## VMo$_{3}$ (Fm-3m), under an applied pressure of 5 GPa
DFT (LDA) results
DOS within ~0.2 eV of E$_{F}$: 0.522 states/eV per atom
Fermi velocity averaged over the Fermi surface: 6.593 10⁵ m/s

## Zr2IrRu3 (R-3m), +1.5% biaxial strain in the (0001) plane, other dimensions held
DFT-HSE06 results
remark: doubtful: the average over energy may be far from the value at the Fermi level itself, and can even change the other way
DOS within ~0.2 eV of E$_{F}$: 0.623 states/eV per atom

## YRu$_{2}$NiGa$_{4}$ (R-3m), constrained to the YCo$_{2}$NiGa$_{4}$ lattice
DFT-PBEsol results
DOS within ~0.2 eV of E$_{F}$: 0.469 states/eV per atom
Hill shear modulus: 65.69 GPa
isotropic Young's modulus in the Voigt–Reuss–Hill (VRH) scheme: 175.2 GPa
C$_{11}$: 328.2 GPa
C$_{12}$: 153.5 GPa
C$_{13}$: 132.4 GPa

## ZrRu$_{5}$Si$_{4}$ (P4/mmm), applied [001]–[100] shear of +3.38%
DFT-r2SCAN results
DOS within ~0.2 eV of E$_{F}$: 0.361 states/eV per atom
energy relative to the unstrained structure: 1.376 meV/atom
stress in shear: 1.195 GPa

## Sc2PdCu (P4/mmm)
DFT (LDA) results
DOS within ~0.2 eV of E$_{F}$: 0.734 states/eV per atom
Fermi velocity averaged over the Fermi surface: 4.754 10⁵ m/s

## Mn2NiIn3 (P4/mmm)
vdW-DF-cx results
DOS within ~0.2 eV of E$_{F}$: 0.656 states/eV per atom
spin polarisation near the Fermi level: -15.36 %
largest local magnetic moment (spin contribution): 3.016 μB

## Sr$_{4}$Ga$_{3}$Ge (Pmm2)
vdW-DF2 results
DOS within ~0.2 eV of E$_{F}$: 0.747 states/eV per atom

## Ca3Cd2As4 (C2/m)
r2SCAN+SOC results
DOS within ~0.2 eV of E$_{F}$: 0.086 states/eV per atom